r²SCAN+D3(BJ) predicts that HfSSe (space group C2/c) has a cell volume per atom of 23.7 Å³ per atom.

r2SCAN gives tetragonal TaIrNiZn (space group I-4m2) a cell volume per atom of 13.9 Å³ per atom.

LDA gives rhombohedral KAgF6 (space group R-3m) a cell volume per atom of 13.1 Å³ per atom.

PET-MAD-S 1.6 (machine-learned potential) gives monoclinic Y4P4Te3Se (space group Cm) a cell volume per atom of 23.9 Å³ per atom.

PET-OMat-S (machine-learned potential) gives TiPtPdAu (space group I-4m2) a cell volume per atom of 15.8 Å³ per atom.

r2SCAN predicts that Pd2P (space group Fm-3m) has a cell volume per atom of 15.3 Å³ per atom.

HSE06 predicts that monoclinic Ba4Ir2AlGa (space group Pm) has a cell volume per atom of 37.6 Å³ per atom.

PBEsol gives monoclinic BaWN3 (space group C2/m) a cell volume per atom of 16.6 Å³ per atom.

r2SCAN predicts that orthorhombic Co3Ni2Ag3 (space group Cmmm) has a cell volume per atom of 13.4 Å³ per atom.

r2SCAN gives orthorhombic CaAg2GeS4 (space group I222) a cell volume per atom of 21.9 Å³ per atom.

PBEsol predicts that trigonal ZrNb2MoN4 (space group P3m1) has a cell volume per atom of 10.6 Å³ per atom.

SevenNet-l3i5 (machine-learned potential) predicts that CoPtNi2 (space group P4mm) has a cell volume per atom of 12.3 Å³ per atom.

PET-OMat-S (machine-learned potential) gives tetragonal SrAg2Al2 (space group P4/nmm) a cell volume per atom of 22.4 Å³ per atom.

r²SCAN+D3(BJ) predicts that rhombohedral Li4BaBi2 (space group R-3m) has a cell volume per atom of 25.4 Å³ per atom.

HSE06 gives monoclinic MgCd3Zn2S6 (space group Cm) a cell volume per atom of 23.1 Å³ per atom.

PET-MAD-S 1.6 (machine-learned potential) gives tetragonal TiNbAu (space group P4/nmm) a cell volume per atom of 17.3 Å³ per atom.

r2SCAN gives YScAgCu (space group F-43m) a cell volume per atom of 20.5 Å³ per atom.

PBEsol gives La2Pt3HgSn4 (space group P-4m2) a cell volume per atom of 22.9 Å³ per atom.

PET-OMat-S (machine-learned potential) gives monoclinic Sr2Pt2Al3GaSi2 (space group C2) a cell volume per atom of 20.0 Å³ per atom.

PBEsol gives Ba2CdTeO6 (space group Fm-3m) a cell volume per atom of 14.5 Å³ per atom.

PET-OMAD-S (machine-learned potential) predicts that Zr2IrPtSi2 (space group Pmn21) has a cell volume per atom of 15.9 Å³ per atom.

HSE06 predicts that monoclinic Y8Co3IrPd2 (space group Pm) has a cell volume per atom of 21.9 Å³ per atom.

PET-OMAD-S (machine-learned potential) predicts that trigonal HfZr3Al2 (space group P-3m1) has a cell volume per atom of 19.8 Å³ per atom.

SevenNet-0+D3(BJ) (machine-learned potential) gives monoclinic Ti2TeSe6 (space group C2/m) a cell volume per atom of 23.1 Å³ per atom.